Computed values

Ti3CrSe8 [P-3m1]
functional: TM
magnetization M: 0.2 μB per atom

Pu2Rh2In [P4/mbm], +3% shear strain between [110] and [001]
functional: DFT (PBEsol)
magnetization M: 2.0 μB per atom

rutile VO2 [P42/mnm], +1.2% uniaxial strain along [110]
functional: vdW-DF-cx
magnetization M: 0.3 μB per atom

Fe1 Hf2 Re3 [R-3m], with the lattice vectors of Hf2Mn3Fe
functional: DFT (PBEsol)
magnetization M: 0.1 μB per atom